DFT results

- HfO2 (space group Pca21), interstitial O next to interstitial O, charge +1, spin 1/2, about C1 symmetry, nucleus: Hf with 8 O at 1.99 to 2.28 Å, 2.97 Å from the atom with the most spin: r²SCAN on HSE06 geometries (remark: this charge is never the stable one; the electron may be partly the host's own; the isotropic part lacks core polarization) isotropic hyperfine coupling constant of ¹⁷⁷Hf 9.38 MHz, axial part (A∥ − A_iso)/2 of the ¹⁷⁷Hf hyperfine tensor 1.72 MHz